Calculated properties

When MoO3 (Pm) is calculated with r2SCAN+rVV10, the minimum optical vibrational frequency is 63 1/cm and the maximum phonon frequency ω_max at Γ (with NAC) is 1078 1/cm. We ran r2SCAN+rVV10 on NaTlBa2Te4 (I-42m) and found that its minimum optical vibrational frequency is 49 1/cm and its maximum phonon frequency ω_max at Γ (with NAC) is 161 1/cm. When GaAcO3 (Cm) is calculated with r2SCAN+rVV10, the minimum optical vibrational frequency is 113 1/cm, the maximum phonon frequency ω_max at Γ (with NAC) is 739 1/cm, the total hyperbolic bandwidth is 421 1/cm and the wavenumber of the lowest infrared-active vibration is 121 1/cm. When beta-NbH is calculated with r2SCAN meta-GGA, the minimum optical vibrational frequency is 147 1/cm, the highest zone-centre vibrational wavenumber excluding the longitudinal-optical (LO) shift is 1488 1/cm and the H Einstein frequency (other atoms held fixed) is 1309 1/cm. When ZrCl4 (P21/c) is calculated with r2SCAN+D4, the minimum optical vibrational frequency is 26 1/cm, the maximum phonon frequency ω_max at Γ (with NAC) is 435 1/cm, the total hyperbolic bandwidth is 252 1/cm and the wavenumber of the lowest infrared-active vibration is 26 1/cm. When CsRa2LuS4 (Cmmm) is calculated with r2SCAN+rVV10, the minimum optical vibrational frequency is 43 1/cm and the highest phonon frequency is 269 1/cm. We ran r2SCAN+rVV10 on NaUO2(BO3) (Cm) and found that its minimum optical vibrational frequency is -27 1/cm and its maximum phonon frequency ω_max at Γ (with NAC) is 1459 1/cm. We ran r2SCAN+rVV10 on CdZrO3 (Pnma) and found that its minimum optical vibrational frequency is -23 1/cm and its maximum phonon frequency ω_max at Γ (with NAC) is 759 1/cm. When alpha-V2O5 (Pmmn) is calculated with r2SCAN+rVV10, the minimum optical vibrational frequency is 64 1/cm and the maximum phonon frequency ω_max at Γ (with NAC) is 1104 1/cm. We ran r2SCAN+D4 on GeO5S (C2/c) and found that its minimum optical vibrational frequency is 69 1/cm, its maximum phonon frequency ω_max at Γ (with NAC) is 1252 1/cm, its total hyperbolic bandwidth is 411 1/cm and its wavenumber of the lowest infrared-active vibration is 135 1/cm. We ran r2SCAN+rVV10 on Pb3GeS4 (P213) and found that its minimum optical vibrational frequency is 25 1/cm and its maximum phonon frequency ω_max at Γ (with NAC) is 312 1/cm. We ran r2SCAN+rVV10 on CaRb4Sb2 (R-3m) and found that its minimum optical vibrational frequency is 24 1/cm, its maximum phonon frequency ω_max at Γ (with NAC) is 263 1/cm and its vibrational frequency of calcium moving in phase with its own copies is 148 1/cm.